crystal, space group, case, observed, theory, remark, γ_surf [J m-2]
(110) thorium surface, "Fm-3m, no. 225", d_slab = 10.5 Å, -, PET-OMat-S (machine-learned potential), -, 1.13
(0001) alpha-zirconium surface, "P6_3/mmc, no. 194", d_slab = 10.2 Å, "Zr (α (hcp), P63/mmc): mean surface energy = 1.9 J/m²", r2SCAN meta-GGA, doubtful: it includes the strain energy of another functional's geometry, 1.81
(0001) hcp metallic silver surface, "P6_3/mmc, no. 194", d_slab = 4.8 Å, Ag (Fm-3m): mean surface energy = 1.14 J/m², SevenNet-0 (machine-learned potential), -, 0.77
(001) orthorhombic barium dichloride surface, -, d_slab = 14.0 Å, -, PBEsol+D3, doubtful: it includes the strain energy of another functional's geometry, 0.42